[rev-vdW-DF2] C2H2 adsorbed on bare C54-TiSi2(001), coverage 0.64 per nm², intact (remark: the thin slab distorts; the surface is metastable, as it has a lower form): shortest adsorbate–surface C–Ti distance = 2.35 angstrom
[r2SCAN+rVV10] 3-hexyne adsorbed on bare TiN(100), not dissociated, surface concentration 0.86E14 cm-2 (remark: a bond of the surface opens): shortest adsorbate–surface C–Ti distance = 2.05 angstrom, largest-magnitude change in C-C bond length on adsorption (signed) = 0.102 angstrom
[r2SCAN+rVV10] C2H2 on bare TiO2 anatase (101), not dissociated, surface concentration 0.86E14 cm-2: shortest adsorbate–surface C–Ti distance = 2.80 angstrom, maximum change in C–H bond length upon adsorption = 0.008 angstrom, largest-magnitude change in C-C bond length on adsorption (signed) = 0.005 angstrom
[rev-vdW-DF2] CH3CH2C adsorbed on Al-terminated γ-TiAl(110): shortest C-Ti distance (adsorbate C, surface Ti) = 2.09 angstrom, shortest C-Al distance (adsorbate C, surface Al) = 2.10 angstrom, max. C-C bond length (adsorbate) = 1.55 angstrom, length of the longest C-H bond within the adsorbed species = 1.12 angstrom
[rev-vdW-DF2] CH3 on Si/Ti-terminated Ti5Si3(0001) (remark: the program warned about an electronic state): shortest C-Ti distance (adsorbate C, surface Ti) = 2.35 angstrom, C–H bond distance in the adsorbate = 1.13 angstrom
[rev-vdW-DF2] aniline adsorbed on bare Ti(0001), coverage 0.84 per nm², intact (remark: the program warned about an electronic state): shortest adsorbate–surface C–Ti distance = 2.23 angstrom